r2SCAN+D3 run on Ag4V2O7 [Pbca] finished: cell parameter a = 10.857 Å, unit-cell parameter b = 13.623 Å, c lattice constant = 18.556 Å